First-principles data

PET-OMat-S (machine-learned potential) predicts that ordered Sr₁.₅Ca₀.₅AuZn₃ in Pm has an atomic volume of 24.7 Å³/atom.